First-principles data

Calculations on orthorhombic CoTe2 (space group Pnnm) with DFT (PBE) yield a mean density of states in a window of roughly ±0.2 eV centred on E_F of 0.755 states/eV per atom, a spin polarisation of the electronic states near the Fermi level of -7.63 % and a max. atomic spin moment m_s of 0.522 μ_B.